First-principles data

crystal; space group; theory; result
LiPtBi; F-43m; anisotropic Eliashberg theory in PBEsol; superconducting critical temperature T_c (anisotropic Migdal–Eliashberg) 1.2 K
BaYCuAs2; R3m, #160; r²SCAN; average volume per atom 25.1 A^3/atom